DFT results

We ran ωB97X-D3(BJ) on gaseous YH2⁻ (singlet, anion of: yttrium dihydride) and found that its center-to-ligand Y-H separation is 2.036 Å and its bond angle ∠(H–Y–H) is 112 °. We ran ωB97X-D3(BJ) on YCl$_3$ + Si$_2$H$_6$ → YHCl$_2$ + SiH$_3$SiH$_2$Cl (gas-phase ligand exchange) and found that its length of the new yttrium–hydrogen bond in the first reaction product is 1.97 Å, its Mayer bond order of the new Y-H bond in the first product is 0.95, its Hirshfeld charge of Y in the first product is 0.86 e, its interatomic distance R(Si-Cl) of the newly created bond in the second product is 2.06 Å, its Mayer bond order (MBO) of the newly formed Si–Cl bond in the second product is 1.11 and its q$_{Hirshfeld}$(Si) at the reaction site in the second product is 0.25 e. We ran ωB97X-D3(BJ) on gaseous YH(OEt)2⁺ (doublet, cation of: diethoxohydridoyttrium) and found that its center-to-ligand Y-H separation is 2.911 Å, its center-to-ligand Y-O separation is 1.946 Å, its minimum H-Y-O angle is 121 °, its largest H–Y–O bond angle is 122 ° and its bond angle ∠(O–Y–O) is 117 °.